Compound  Space group  Case  Functional  Remark  Magnetization M [μ_B/atom]
barium strontium rhodium oxide (BaSr2RhO5)  Immm  (010) surface plane, 5.9 Å thin film  r2SCAN meta-GGA  -  0.1
intermetallic MnPdCo3Ni3  Pm  -  DFT (PBEsol)  -  1.3
ytterbium chromium silicide (YbCr2Si2)  I4/mmm  -  PBEsol+SOC  4f moments left out  0.1
Pt2S4Te2V  C2/m  free-standing 2D crystal, 1L  r²SCAN+D3(BJ)  doubtful  0.1
intermetallic Mn5Fe2Ni3  Cmmm  -  HSE06 hybrid DFT  -  2.1
iron antimonide (Fe2Sb3)  R-3c  (10-11) surface plane, 5.2 Å thin film  HISS  -  1.0
barium manganese platinum oxide (BaMnPtO6)  P312  (11-20) surface plane, 7.7 Å thin film  r²SCAN+rVV10  -  0.3
intermetallic NiCu5  P-3m1  (10-10) surface plane, 4.3 Å thin film  DFT (PBEsol)  -  0.0
intermetallic NbCo2Ga  Fm-3m  (110) surface plane, 8.3 Å thin film  DFT (PBEsol)  -  0.1
Rh4CoGa5  P4/mmm  -  DFT (PBEsol)  -  0.0
manganese boride (Mn3B4)  Immm  -  HISS  -  1.3
intermetallic Co3Ni  Pm-3m  (111) surface plane, 4.0 Å thin film  r2SCAN meta-GGA  doubtful  1.7